Computed values

Task: estimate the HSE06 result for LiS₂ (P2₁/c).
Answer: calculated direct band gap 1.464 eV

Q: What does HSE06 give for Bi₂S₃ (bismuth sulfide) (P4̄2₁c)?
A: The calculated direct band gap is 2.000 eV.
As measured, Bi2S3 (Pnma) has a smallest direct gap of 1.7 eV (electrodeposited film).